Compound  System  Method  Remark  Result
amorphous mixed oxide of indium, gallium and zinc in the atomic proportions 1:2:1  O atom (neighbours Ga at 1.86 Å (which has 4 O), Ga at 1.87 Å (5 O), Zn at 2.13 Å (4 O), In at 2.57 Å (7 O); 2.49 Å from the defect) at interstitial H (charge -1; as H on metal; nearest metals Zn at 1.7 Å, Ga at 1.9 Å, Zn at 2.4 Å, Ga at 2.5 Å and In at 3.4 Å)  r²SCAN  not checked against measurements; a learned potential made the glass; usually not the lowest form at this charge; without the cell's charged background, about 0.2 eV higher per unit of positive charge; with the core hole its sign may differ  initial-state O 1s core-level binding energy shift relative to the O average in the defect-free film -0.30 eV; initial-state O 1s core-level binding energy shift relative to the same atom in the defect-free structure -0.52 eV
ligand-loss step Ti(cyclo[CCHCHCHCH])(ad) → cyclo[CCHCHCHCH](ad) + Ti(ad) on the N/Ti-terminated (100) facet of TiN  -  optB88-vdW//rev-vdW-DF2  this method puts whole depositions too far uphill  surface reaction energy ΔE, each adsorbate in its own cell 2.30 eV
fluorinated monoclinic HfO2(001) with 7.6 × 10¹⁴ bridging F atoms/cm²  surface Hf atom (bonded to 4 O and 2 F, and to F of the adsorbate; 0.9 Å below the adsorbate-free surface's top heavy atom) beside intact adsorbed MoF6, surface coverage 0.95 nm⁻²  HSE06 ΔSCF on r²SCAN+rVV10 geometries  its lab check passed, but had no case like this; one of several forms of this termination; the surface is metastable, as it has a lower form; partly dissociated, with a bond stretched by over 18%; its calibration, in a metal, may not carry over; at best metastable, as a reacted form is lower; less sure for a transition metal in a compound  BE(Hf 4f7/2) relative to E_vac of the surface prior to adsorption (single-line experimental calibration) 22.90 eV
Ir(hfac)(CO)2* → Ir(CF3C(O)CC(CF3)O)(CO)2* + H* on Ir(111) + 15.5 Zn/nm²  1.61 nm² cell, hfac: hexafluoroacetylacetonate  rev-vdW-DF2  this method missed its lab check on clean surfaces' barriers; it binds differently on the clean surface  transition-state destabilization relative to the clean surface, both energies referenced to the gas (positive = less stable) 2.95 eV